Computed values

Rb2SnBr3Cl3 (space group No. 42) / PET-OMat-S (machine-learned potential) (remark: doubtful: the cell and its end members may not have kept one structure) / alloy formation enthalpy from the Fm-3m parent compounds Rb2SnCl6 and Rb2SnBr6: 3.532 meV per atom